| crystal | symmetry | method | remark | formation energy [eV/atom] |
|---|---|---|---|---|
| tetragonal ordered In₀.₄Al₀.₆P | I4̄m2 | TPSS | doubtful: it includes the strain energy of another functional's geometry | -0.5 |